Simulation summary

crystal & case & method & remark & C_Q (e²qQ/h) of ²H [MHz] & EFG asymmetry parameter η \\
\hline
glassy Ga$_{2}$O$_{3}$ & H atom (of a hydroxyl; nearest O at 1.015 and 1.60 Å; its O has Ga at 1.88 Å (which has 4 O), Ga at 1.88 Å (5 O)) at interstitial H (charge -1; as a hydroxyl; nearest metals Ga at 2.4 Å, Ga at 2.4 Å, Ga at 2.5 Å, Ga at 3.0 Å and Ga at 3.2 Å) & r2SCAN & such values missed their lab check, which had only other elements; a learned potential made the glass; metals trap two of the electrons & 0.160 & 0.17 \\